{"formula": "TiN(111), with a full layer of NH in the places of the next N", "case": "reaction N-H* + HfCp(NMe2)3 → N-Hf(NMe2)3* + CpH (HfCp(NMe2)3 = (cyclopentadienyl)tris(dimethylamido)hafnium), 0.93 nm² cell, gas at 10 Pa", "xc": "transition-state theory on optB88-vdW//r²SCAN+rVV10", "remark": "r2SCAN+rVV10 missed its lab check on sticking probabilities; crowded by its periodic images; with estimated vibrations", "lg(r_net / s⁻¹) per site, competing pathways excluded, T = 150 °C": -18.7, "lg(r_net / s⁻¹) per site, competing pathways excluded, T = 250 °C": -16.1, "lg(r_net / s⁻¹) per site, competing pathways excluded, T = 350 °C": -14.4, "lg(r_net / s⁻¹) per site, competing pathways excluded, T = 450 °C": -13.2}
{"formula": "bare W(110)", "case": "reaction [C6H5N]H* + MoOCl4 → [C6H5N]MoCl4(OH)* at a full inhibitor layer of aniline (bound by aniline → C6H6N* + ½ H2; 2.7 per nm²), 1.48 nm² cell, gas at 10 Pa", "xc": "transition-state theory on rev-vdW-DF2//r²SCAN+rVV10", "remark": "not checked against measurements; the product can fall back, so it assumes a further step that takes 1 s; with estimated vibrations", "lg(r_net / s⁻¹) per site, competing pathways excluded, T = 250 °C": -6.7, "lg(r_net / s⁻¹) per site, competing pathways excluded, T = 400 °C": -5.2, "lg(r_net / s⁻¹) per site, competing pathways excluded, T = 550 °C": -4.3}
{"formula": "bare copper(110)", "case": "reaction Ru(tmm)(CO)3 → Ru(CO)3* + tmm* (Ru(tmm)(CO)3 = tricarbonyl(trimethylenemethane)ruthenium), at a gas pressure of 10 Pa, in a 1.08 nm² simulation cell", "xc": "transition-state theory on rev-vdW-DF2//r²SCAN+rVV10", "remark": "this method missed its lab check on sticking probabilities; a higher saddle may lie on the way; crowded by its periodic images; the adsorbed molecule has a nearly broken bond; the product can fall back, so it assumes a further step that takes 1 s", "lg(r_net / s⁻¹) per site, competing pathways excluded, T = 150 °C": 4.0, "lg(r_net / s⁻¹) per site, competing pathways excluded, T = 250 °C": 3.7, "lg(r_net / s⁻¹) per site, competing pathways excluded, T = 350 °C": 3.3, "lg(r_net / s⁻¹) per site, competing pathways excluded, T = 450 °C": 2.8}
{"formula": "non-crystalline HfO2 with 6.7 surface OH groups per square nanometer", "case": "reaction C8H11O2Si* + H2O → C8H12O3Si + H* at a full inhibitor layer of trimethoxy(phenyl)silane (bound by SiPh(OMe)3 + H* → SiC8H11O2* + CH4O; 2.5 per nm²), at a gas pressure of 10 Pa, in a 1.19 nm² simulation cell", "xc": "transition-state theory on ωB97M-V//r²SCAN+rVV10", "remark": "r2SCAN+rVV10 missed its lab check on layers' densities and losses; a higher saddle may lie on the way; one patch of a glass that a learned potential made; the loss may only thin the layer; with estimated vibrations", "lg(r_net / s⁻¹) per site, competing pathways excluded, T = 150 °C": -9.5, "lg(r_net / s⁻¹) per site, competing pathways excluded, T = 250 °C": -7.1, "lg(r_net / s⁻¹) per site, competing pathways excluded, T = 350 °C": -5.4, "lg(r_net / s⁻¹) per site, competing pathways excluded, T = 450 °C": -4.1}